First-principles data

Within DFT (r2SCAN), the (120) surface of CuNi9O10 [P-1] is found to have an ionization potential of 4.16 eV.
Within r²SCAN+rVV10, the (10-1) surface plane of Ba2GeSe2Te2 [No. 11] is found to have an ionization potential of 4.33 eV.